Compound & System & Method & Remark & log10 of the net turnover frequency in s⁻¹ at 150 °C, neglecting competing reactions & log10 of the net turnover frequency in s⁻¹ at 250 °C, neglecting competing reactions & log10 of the net turnover frequency in s⁻¹ at 350 °C, neglecting competing reactions & log10 of the net turnover frequency in s⁻¹ at 450 °C, neglecting competing reactions \\
\hline
methylated amorphous SiO$_{2}$ with 2.8 Si-CH$_{3}$/nm² and 1.4 OH/nm² (model of SiOCH) & reaction OH* + aniline → NHPh* + H2O, lateral cell area 1.45 nm², under 10 Pa of gas & transition-state theory on rev-vdW-DF2//r²SCAN+rVV10 & this method missed its lab check on sticking probabilities; one patch of a glass that a learned potential made; the slab may have a lower form; with estimated vibrations & -11.6 & -9.7 & -8.4 & -7.4 \\